Computed values

crystal & space group & theory & unscreened Drude plasma energy [eV] & smallest principal Drude plasma energy ħω_p [eV] & −ε$_1$/ε$_2$ at 633 nm & solar absorptance of an opaque sample [%] & luminous transmittance of a 10 nm thick film [%] & hyperbolic bandwidth [eV] \\
\hline
orthorhombic Ag$_3$Zn$_2$ & Immm & r2SCAN meta-GGA & 8.87 & 7.46 & 2.5 & 15 & 39 & 0.00 \\